Crystal  Symmetry  Case  Functional  Remark  Result
orthorhombic rubidium magnesium chloride Rb2MgCl4  Pnma  -  r2SCAN  -  modulus of rigidity 4 GPa; tensile modulus 10 GPa
cubic As6Au3Ge3Sn2  I-43m  -  HSE06  -  calculated band gap 0.26 eV
Sc2WC3  Immm  -  r2SCAN  -  theoretical density 7.51 g/cm^3; ΔE vs. competing phases 7 meV/atom; E_coh 7.03 eV per atom; DOS at the Fermi level 0.14 per eV per atom
corundum-type Mg4Nb2O9  -  -  r2SCAN  -  magnetization M 0.00 μB/atom
ZnZr4N6  C2/m  -  PBEsol  -  magnetization M 0.00 μB/atom
CsAsTe  P-421c  (302) surface  r2SCAN+rVV10  perhaps lowered by a distortion  surface energy σ 0.24 J/m²
CaPb4Te5  I4/m  -  a fit to the RPA's screening (on r2SCAN's bands)  -  screening wavenumber 1.14 Å⁻¹
orthorhombic La3PS2  Immm  -  r2SCAN  -  E_form -2.28 eV per atom